Simulation summary

Al₂Ge₂O₇ (space group C2/c, #15), (001) surface, slab thickness = 13.7 Å | PBE0@PBE | ionization potential 9.7 eV
ZnCd₂MgO₄ (space group P3m1, #156), neutral oxygen vacancy defect (next to 4 Cd), 32 atoms/cell | PBEsol | avg. 1NN radial relaxation around the defect (+ outward, − inward) -0.264 Å | maximum host-atom displacement 0.267 Å
ZrSi2 (space group Cmcm), (001) surface, 9.1 Å film | PET-OMat-S (machine-learned potential) | γ_surf 1.5 J/m2
VTiSi₄ (space group Amm2, #38), (010) surface, slab thickness = 6.9 Å | PBEsol | γ_surf 2.0 J/m2
SiCO4 (space group C2221), B substituting for C, 1 in 4 | HSE06 | calculated largest spacing between adjacent energy levels near the Fermi level 7.557 eV | calculated ε(lowest unoccupied) − ε(highest occupied) 0.676 eV | net μ_spin per cell 0.988 μB | max. atomic spin moment ms 0.201 μB
NbP (space group I41md) | MS2 (remark: doubtful: it includes the strain energy of another functional's geometry) | E_f -1.0 eV per atom
Hf₅Te₄ (space group I4/m, #87) | PBE | calculated band-gap energy 0.0 eV
PtNi3Ge2Si2 (space group Pm), Cu substituting for Ni (site 6 of 6), 16.7% Cu | r2SCAN+rVV10 | average DOS within approximately ±0.4 eV of the Fermi level 0.310 states/eV per atom